Simulation summary

Task: estimate the HSE06 result for a vacancy–Zr defect pair (v_{N}–Zr_{Al}) in w-AlN (charge -1, spin 1/2, about Cs symmetry, nucleus: N with 4 Al at 1.85 to 1.94 Å, 3.71 Å from the atom with the most spin, mean of 2 alike).
Answer: a_iso(¹⁴N) 2.18 MHz, axial part b of the ¹⁴N hyperfine interaction (A∥ = a_iso + 2b) 0.56 MHz, ¹⁴N nuclear quadrupole coupling constant -0.15 MHz, quadrupolar asymmetry parameter ηQ 0.79, ∫(ρ↑ − ρ↓) dV over the atom's Voronoi cell 0.008 electrons and Ns↑ − Ns↓ in the atom's PAW sphere 0.001 electrons